Calculations on a surface Ga atom (bonded to 3 O, and to F of the adsorbate; 1.8 Å below the adsorbate-free surface's top heavy atom) beside reacted XeF2 (split into Xe (on Zn) and 2 × F (on Ga)) on bare amorphous InGaZnO4 (coverage 0.86 per nm²) with PBEsol ΔSCF on r2SCAN+rVV10 geometries (remark: its lab check passed, but had no case like this; one small patch, and a learned potential made the glass; other products may be lower) yield a ΔBE(Ga 2p3/2) vs. the substrate peak of 0.48 eV.